First-principles data

With r2SCAN ΔSCF on r2SCAN+rVV10 geometries, we obtain for a surface Hf atom (bonded to 6 O, and to O of the adsorbate; 1.0 Å below the adsorbate-free surface's top heavy atom) beside the adsorbed product of the step O-H* + O-MoO2Cl* → (O)2MoO2* + HCl (earlier: MoO2Cl2 binds at O-H and loses Cl as HCl) on hydroxylated monoclinic HfO2(001), with 7.6 bridging OH per nm² (coverage 0.95 per nm²) (remark: its lab check passed, but had no case like this; the product may have lower forms; less sure for a transition metal in a compound) an E_B(Hf 4f7/2) − E_B(substrate Hf 4f7/2) of -0.03 eV, a Hf 4f7/2 initial-state shift vs. the substrate line of -0.20 eV and a final-state contribution to the Hf 4f7/2 core-level shift relative to the substrate peak of 0.17 eV.